Compound, Space group, System, Functional, Remark, Result
Hf4RhAu, P4/mmm, -, PET-MAD-S 1.6 (machine-learned potential), -, average volume per atom 19.5 Å^3/atom
Rb3KSe2, P-4m2, -, MS2, doubtful: it includes the strain energy of another functional's geometry, formation energy per atom -1.14 eV per atom
ZnBe3Se4, #215, at p = 10 GPa, DFT (PBEsol), without LO-TO splitting, highest optical phonon frequency at Γ 624 1/cm
AuK2F, #166, -, SevenNet-l3i5 (machine-learned potential), -, average volume per atom 28.4 Å^3/atom
1T-HfTe2, P-3m1, at 1.5 GPa, rSCAN, -, DOS near EF (about ±0.2 eV) 0.204 states/eV per atom; average electron speed at the Fermi level 4.127 10⁵ m/s
SnMgK2S4, #121, -, DFT (PBEsol), -, average electron effective mass 0.37 m0
InLuKCsCl6, #146, -, r2SCAN meta-GGA, doubtful, harmonic mean of the directional hole effective masses 1.069 m0
KPS, #11, -, SevenNet-0 (machine-learned potential), -, wavenumber of the lowest-lying optical phonon at the Brillouin zone centre (negative if imaginary) 58.02 1/cm
cubic VCsF3, -, -, r2SCAN meta-GGA, -, average volume per atom 15.5 Å^3/atom
TiTaC, R3m, -, DFT-LDA, -, formation energy per atom -0.62 eV per atom
iron(III) tantalate (FeTaO4), #119, biaxially strained by -2.4% in the (001) plane, HSE06 hybrid DFT, -, frequency of the highest optical mode at Γ in the computed cell 1007 1/cm; E_strained − E_unstrained 14.55 meV atom⁻¹; half-trace of the in-plane stress tensor (compression negative) -7.791 GPa
KRb2CsH4, #65, -, RPA@r²SCAN, -, formation energy per atom -0.28 eV per atom
BiPbK2Sb, #46, -, HSE06 hybrid DFT, -, ΔH_mix relative to K2PbSb2 (Ibam) and K2PbBi2 (Ibam) 1.031 meV atom⁻¹
CdZnSrF6, #149, -, SevenNet-0 (machine-learned potential), -, Voigt–Reuss–Hill shear modulus 22.38 GPa; Young's modulus (Voigt–Reuss–Hill average) 60.21 GPa; frequency of the highest optical mode at Γ in the computed cell 400.5 1/cm; ΔH_mix relative to SrZn2F6 (P-31m) and SrCd2F6 (P-31m) 4.958 meV atom⁻¹; Poisson's ratio νH in the Hill approximation 0.345; longitudinal wave velocity of the polycrystalline aggregate 4.655 km s⁻¹
AlB2P2Sb, #156, -, HSE06 hybrid DFT, -, transverse wave speed cT in a polycrystalline solid 4.618 km s⁻¹; elastic-constant Debye temperature TD 594.6 K
BeK4P2, #166, -, r2SCAN meta-GGA, -, frequency of the highest optical mode at Γ in the computed cell 872.8 1/cm
GaZn2InSr, #44, -, DFT (PBEsol), -, resistivity ρ at 300 K 14.3 μΩ-cm
PtSnZr2S8, #156, in the unit cell of Zr2SnPtSe8, HSE06+D3(BJ), -, calculated band gap Eg 1.50 eV
RbBrF2, #194, biaxially strained by +2% in the (0001) plane, SevenNet-0 (machine-learned potential), without LO-TO splitting, highest optical phonon frequency at Γ 421 1/cm
W3Ta4, #191, -, r2SCAN meta-GGA, -, average volume per atom 17.7 Å^3/atom
MgNiY2, #123, in the unit cell of Y2NiZn, HSE06 hybrid DFT, doubtful, average electron speed at the Fermi level 5.510 10⁵ m/s
BaCsBr3, #167, -, DFT (PBEsol), -, average volume per atom 44.6 Å^3/atom
Zn5Se4Te, Imm2, -, HSE06 hybrid DFT, -, calculated band gap Eg 2.03 eV
AlLa, #194, -, HSE06 hybrid DFT, -, average volume per atom 27.1 Å^3/atom